{"formula": "amorphous In-Ga mixed oxide with a molar In-to-Ga ratio of 1:2", "case": "In atom (bonded to 6 O; 3.89 Å from the defect) at an O vacancy (charge 0; the missing O was bonded to 2 In and 1 Ga; nearest metals In at 1.6 Å, Ga at 1.8 Å, In at 2.7 Å, Ga at 3.0 Å and Ga at 3.3 Å)", "xc": "LAK on r2SCAN geometries", "remark": "such values missed their lab check, which had only other elements; a learned potential made the glass", "QCC C_Q for In-115 [MHz]": -185}
{"formula": "α-cristobalite SiO2(101) surface with 4.9 single silanol groups per nm²", "case": "band of the bend of SiH bonded to two N and O (mixed with the torsion of OH bonded to Si; the lower in wavenumber of 2 such; one mode per cell) at the reacting site after the step Hf-O-H* + SiH(NMe2)3 → Hf-O-SiH(NMe2)2* + HNMe2 (earlier: HfCl4 binds at O-H and loses Cl as HCl, then H2O replaces the grafted group's Cl with OH, releasing HCl (three times)), 1.6 nm² supercell", "xc": "r2SCAN+rVV10", "remark": "not checked against measurements; the product may have lower forms", "out-of-plane IR intensity per cell [km/mol]": 9.5}
{"formula": "reaction in which ClO⁻ in water oxidizes the silicon–silicon bond of the Si model cluster SiF3-SiH3", "case": "3 further explicit waters, etchant at 1 mol/L, a second alternative to the lowest path found, multistep oxidation", "xc": "ωB97M-V/C-PCM//B3LYP-D4", "remark": "this method missed its lab check; rough, as a constrained structure stands in for a saddle; only the oxidant's O transfer was searched, and its Cl transfer may be much faster", "activation free energy at 25 °C (largest rise from the reactants or any earlier minimum) [kJ/mol]": 63.4}
{"formula": "SiH3CH3* → SiH2CH3* + H* on the Si-terminated NiSi2(111) surface with 5.2 CH2CHCH2/nm² preadsorbed", "case": "1.15 nm² surface supercell", "xc": "optB88-vdW//rev-vdW-DF2", "remark": "the same calculation in rev-vdW-DF2 missed its lab check on clean surfaces' barriers; the surface itself rearranges; the layer has a lower arrangement that the search missed; the search may have missed a lower arrangement of the layer", "ETS − EIS, with the adsorbed reactant as initial state [eV]": 1.59, "reverse barrier height, Eb,rev, from products at infinite separation on the surface [eV]": 1.89}